{"compound": "AuBa2P", "space_group": "R3m", "method": "N12", "bulk modulus [GPa]": 26}
{"compound": "AuCuK2Se2", "space_group": "C2/m", "system": "with the lattice vectors of Rb2AuCuSe2", "method": "SG4", "bulk modulus [GPa]": 10}
{"compound": "PtNiAl2", "space_group": "Pm-3m", "method": "PET-OMat-S (machine-learned potential)", "bulk modulus [GPa]": 170}
{"compound": "MoPd3", "space_group": "P63/mmc", "method": "PET-OMat-S (machine-learned potential)", "bulk modulus [GPa]": 212}
{"compound": "IrC6N6H3", "space_group": "P-31m", "method": "PBEsol", "bulk modulus [GPa]": 53}
{"compound": "Co3Cu5NiPt", "space_group": "P4mm", "method": "EAM (force field)", "bulk modulus [GPa]": 152}
{"compound": "Cs2UO4 (cesium monouranate)", "space_group": "Cmmm", "method": "SevenNet-l3i5 (machine-learned potential)", "bulk modulus [GPa]": 28}
{"compound": "Ca5In", "space_group": "C2/m", "method": "r²SCAN", "bulk modulus [GPa]": 20}
{"compound": "AlCa2O6Sb", "space_group": "Fm-3m", "method": "PBEsol", "bulk modulus [GPa]": 178}
{"compound": "Hf3Pt", "space_group": "Cmcm", "method": "PET-OMat-S (machine-learned potential)", "bulk modulus [GPa]": 127}
{"compound": "AgBa2NiSb2", "space_group": "P-6m2", "method": "MACE-MPA-0 (machine-learned potential)", "bulk modulus [GPa]": 45}
{"compound": "HfMnPd6", "space_group": "P4/mmm", "method": "PET-OMat-S (machine-learned potential)", "bulk modulus [GPa]": 150}